Calculated properties

Task: estimate the AM05 result for LaZnGa3 (space group I-4m2) (+1.8% shear strain between [100] and [001]).
Answer: DOS near E<sub>F</sub> (about ±0.2 eV) 0.270 states/eV per atom

Task: estimate the DFT-r2SCAN result for Sb1 Te3 (space group No. 63).
Answer: DOS near E<sub>F</sub> (about ±0.2 eV) 0.468 states/eV per atom

Q: What does DFT-PBEsol give for HfV2SiC4 (space group P3m1)?
A: The DOS near E<sub>F</sub> (about ±0.2 eV) is 0.661 states/eV per atom.

Q: What does DFT-r2SCAN give for Co1 Mn5 Ni1 (space group No. 160) (+2% equibiaxial strain in (0001))?
A: The DOS near E<sub>F</sub> (about ±0.2 eV) is 1.386 states/eV per atom, the strain energy per atom is 15.29 meV/atom and the avg. in-plane stress (+ = tension) is 11.27 GPa.

Q: What does DFT (LDA) give for Co1 Pd4 Zn1 (space group No. 123) (under 12 GPa pressure)?
A: The DOS near E<sub>F</sub> (about ±0.2 eV) is 0.717 states/eV per atom, the spin polarization near the Fermi level is -48.91 %, the maximum spin magnetic moment on a single atom is 1.944 μ_B, the MAE per atom (> 0 for easy axis) is -0.058 meV/atom, the K<sub>u</sub> is -0.733 MJ/m³ and the orbital magnetic moment μ<sub>L</sub> of the most magnetic species is 0.069 μ_B.

Task: estimate the r2SCAN+SOC result for TiZr2C2 (space group Immm) (+3% biaxial strain in the (001) plane, other dimensions held).
Answer: DOS near E<sub>F</sub> (about ±0.2 eV) 0.515 states/eV per atom

Task: estimate the WC result for Ag3 O4 P1 (space group No. 215).
Answer: DOS near E<sub>F</sub> (about ±0.2 eV) 0.105 states/eV per atom

Task: estimate the DFT-HSE06 result for Ga1 Ir2 Zn1 (space group No. 225).
Answer: DOS near E<sub>F</sub> (about ±0.2 eV) 0.176 states/eV per atom and mean Fermi speed 13.14 10⁵ m/s

Q: What does r2SCAN+rVV10 give for S1 Te1 Ti1 (space group No. 39)?
A: The DOS near E<sub>F</sub> (about ±0.2 eV) is 0.422 states/eV per atom.

Q: What does optB88-vdW give for Pt1 S4 Ta1 (space group No. 10) (under 1 GPa pressure)?
A: The DOS near E<sub>F</sub> (about ±0.2 eV) is 0.562 states/eV per atom.

Task: estimate the DFT-r2SCAN result for Ge2 Ta2 W1 (space group No. 127) ((001) biaxial strain, ε<sub>∥</sub> = +3%, ε<sub>⊥</sub> = 0).
Answer: DOS near E<sub>F</sub> (about ±0.2 eV) 0.536 states/eV per atom and avg. in-plane stress (+ = tension) 13.14 GPa

Task: estimate the MS-PBEl result for ordered InP<sub>0.2</sub>Sb<sub>0.8</sub> (space group No. 65) (under 3 GPa pressure).
Answer: DOS near E<sub>F</sub> (about ±0.2 eV) 0.464 states/eV per atom

Task: estimate the vdW-DF3-opt1 result for Ir1 Pt1 Sr2 (space group No. 160) (at the lattice parameters of Sr<sub>2</sub>IrNi).
Answer: DOS near E<sub>F</sub> (about ±0.2 eV) 1.023 states/eV per atom and mean Fermi speed 3.254 10⁵ m/s

Task: estimate the rSCAN result for Al1 In2 O6 Ru1 (space group No. 148).
Answer: DOS near E<sub>F</sub> (about ±0.2 eV) 0.177 states/eV per atom, spin polarization near the Fermi level -99.46 % and maximum spin magnetic moment on a single atom 0.846 μ_B

Task: estimate the DFT (LDA) result for Ag3 Cu2 Pd2 (space group No. 8) (+2% equibiaxial strain in (010)).
Answer: DOS near E<sub>F</sub> (about ±0.2 eV) 0.307 states/eV per atom

Task: estimate the HSE06+D3(BJ) result for HfPtSe2Te2 (space group P3m1) (on the lattice of TiPtSe2Te2).
Answer: DOS near E<sub>F</sub> (about ±0.2 eV) 0.078 states/eV per atom

Task: estimate the rev-vdW-DF2 result for TlGaSTe (space group P3m1) (+3% biaxial strain in the (0001) plane, other dimensions held).
Answer: DOS near E<sub>F</sub> (about ±0.2 eV) 0.108 states/eV per atom, strain energy per atom 10.07 meV/atom and avg. in-plane stress (+ = tension) 1.835 GPa

Q: What does DFT-PBEsol give for Mo2CdC (space group R3m)?
A: The DOS near E<sub>F</sub> (about ±0.2 eV) is 0.729 states/eV per atom and the mean Fermi speed is 3.415 10⁵ m/s.

Task: estimate the MS1 result for gamma-TiCu (sheared by +2.25% between the [001] and [100] axes).
Answer: DOS near E<sub>F</sub> (about ±0.2 eV) 0.582 states/eV per atom and mean Fermi speed 3.771 10⁵ m/s

Q: What does HSE06+D3(BJ) give for 1T-Nb<sub>2</sub>CS<sub>2</sub> (space group No. 164) (under 1.5 GPa pressure)?
A: The DOS near E<sub>F</sub> (about ±0.2 eV) is 0.229 states/eV per atom.

Q: What does r2SCAN+D3(BJ) give for Nb1 S6 Ti1 V1 (space group No. 8) (ε = -2.25% along [010], all other strain components zero)?
A: The DOS near E<sub>F</sub> (about ±0.2 eV) is 0.190 states/eV per atom, the spin polarization near the Fermi level is 45.32 % and the maximum spin magnetic moment on a single atom is 1.207 μ_B.

Q: What does DFT-r2SCAN give for As2 W1 (space group No. 36) (uniaxial strain ∥ [001]: -1%)?
A: The DOS near E<sub>F</sub> (about ±0.2 eV) is 0.183 states/eV per atom, the strain energy per atom is 1.235 meV/atom and the axial stress under uniaxial loading (tensile positive) is -2.253 GPa.

Task: estimate the DFT-r2SCAN result for RhNi7 (space group Fm-3m).
Answer: DOS near E<sub>F</sub> (about ±0.2 eV) 1.201 states/eV per atom, spin polarization near the Fermi level -74.19 %, VRH shear modulus G 108.0 GPa, Young's modulus (Voigt–Reuss–Hill average) 278.9 GPa, elastic modulus C<sub>11</sub> 314.6 GPa and elastic modulus C<sub>12</sub> 177.0 GPa

Q: What does DFT-r2SCAN give for Al3 Cu1 Ni1 Pt1 (space group No. 25) (under 7.5 GPa pressure)?
A: The DOS near E<sub>F</sub> (about ±0.2 eV) is 0.392 states/eV per atom.